compound; case; functional; remark; result
amorphous Ta2O5 with 4.7×10¹⁴ OH/cm²; "reaction MoCl5 → MoCl4* + Cl* at a full inhibitor layer of acetylacetone (enol) (bound by Hacac + OH* → C5H7O2* + H2O; 3.1 per nm²), 1.27 nm² supercell, gas pressure 10 Pa"; transition-state theory on rev-vdW-DF2//r2SCAN+rVV10; "not checked against measurements; from a constrained structure, not a true saddle; one patch of a glass that a learned potential made; other bonds change too; the slab has a lower form; with estimated vibrations"; log10 of the forward rate per site in s⁻¹, ignoring the reverse reaction (400 °C) 1.1
bare TiN(100); "reaction Ru(chd)(CO)3 → Ru(chd)(CO)2* + CO* (Ru(chd)(CO)3 = tricarbonyl(1,3-cyclohexadiene)ruthenium) at a full inhibitor layer of aniline (bound by aniline → C6H6N* + ½ H2; 4.5 per nm²), less one molecule per cell,, 1.78 nm² cell, gas at 10 Pa"; transition-state theory on r2SCAN+rVV10; "not checked against measurements; a higher saddle may lie on the way; no saddle was found; the products lie above the transition state; with estimated vibrations"; log10 of the forward rate per site in s⁻¹, ignoring the reverse reaction (250 °C) -2.7
a-MoO3 surface (4.1 OH nm⁻²) representing the native oxide of molybdenum; "reaction Ru(EtCp)2 → C14H17Ru* + H* (by C-H scission; Ru(EtCp)2 = bis(ethylcyclopentadienyl)ruthenium) at a full inhibitor layer of 3-hexyne (bound by hexyne + H* → C6H11*; 2.7 per nm²), 1.46 nm² supercell, gas pressure 10 Pa"; transition-state theory on r2SCAN+rVV10; "not checked against measurements; a higher saddle may lie on the way; no saddle was found; one patch of a glass that a learned potential made; the products lie above the transition state; with estimated vibrations"; log10 of the forward rate per site in s⁻¹, ignoring the reverse reaction (250 °C) 0.7
bare Mo(110); "reaction [O]* + MoOF4 → F* + [O]MoOF3* at a full inhibitor layer of acetic acid (bound by AcOH → C2H3O* + O* + ½ H2; 3.9 per nm²), 1.54 nm² cell, gas at 10 Pa"; transition-state theory on optB88-vdW//r2SCAN+rVV10; "not checked against measurements; with estimated vibrations"; log10 of the forward rate per site in s⁻¹, ignoring the reverse reaction (400 °C) 4.2